Computed values

| compound | symmetry | functional | volume of the MLFF-optimized structure without DFT optimization [Å^3/atom] | formation energy from a machine-learning potential on its own relaxed structure without DFT relaxation [eV per atom] | ΔE_MLIP vs. competing phases (MLIP-relaxed, not DFT-relaxed) [meV/atom] |
|---|---|---|---|---|---|
| Nb4Pb3Te | P4/nmm | a learned potential, on a structure that the potential relaxed and DFT didn't | 23.50 | -0.103 | 35 |
| KTi2SbO6 | Pma2 | a learned potential, on a structure that the potential relaxed and DFT didn't | 12.48 | -2.643 | 45 |
| Ag7TlTe | P4/nmm, No. 129 | a learned potential, on a structure that the potential relaxed and DFT didn't | 20.01 | -0.036 | 32 |
| W2OsN | P63/mmc, No. 194 | a learned potential, on a structure that the potential relaxed and DFT didn't | 12.42 | -0.153 | 36 |
| Ba2RhMoO6 | I4/mmm, No. 139 | a learned potential, on a structure that the potential relaxed and DFT didn't | 13.23 | -2.340 | 110 |
| La3RuN5 | Immm, No. 71 | a learned potential, on a structure that the potential relaxed and DFT didn't | 14.70 | -0.762 | 218 |
| HgTaO3 | P41212 | a learned potential, on a structure that the potential relaxed and DFT didn't | 14.68 | -2.287 | -8 |
| LaDyNi3P3O | P4/nmm | a learned potential, on a structure that the potential relaxed and DFT didn't | 14.93 | -1.528 | 29 |